compound, system, method, remark, result
an O vacancy with 2 N in place of 2 O beside it near the interface of amorphous Al2O3 on amorphous InGaZnO4, 5.1 Å into the amorphous Al2O3 from interface 1, HSE, one site in one model; a metastable level; the glass itself may hold the carrier; includes a wider rearrangement of the stack; this method missed its lab check, transition level above valence band of amorphous InGaZnO4 (+4/+3) 0.48 eV
N substituting for O together with added F near the amorphous SiO2/amorphous InGaZnO4 interface (structural model 2), 1.5 Å into the amorphous InGaZnO4 from interface 1, TASK, one site in one model; the glass itself may hold the carrier; the defect moves or rebonds away from this site; includes a wider rearrangement of the stack; an unsure charge correction; its depth differs with its charge; the same calculation in HSE06 missed its lab check, transition level above valence band of amorphous InGaZnO4 (+4/+3) 0.92 eV; transition level above valence band of amorphous InGaZnO4 (+3/0) 0.97 eV
an O vacancy with added S near the interface of amorphous HfO2 on amorphous InGaZnO4, 5.7 Å into the amorphous HfO2 from interface 1, HSE, one site in one model; one charge is only metastable; the passivant doesn't stay bonded at the defect; includes a wider rearrangement of the stack; an unsure charge correction; its depth differs with its charge; this method missed its lab check, transition level above valence band of amorphous InGaZnO4 (+6/+5) 3.92 eV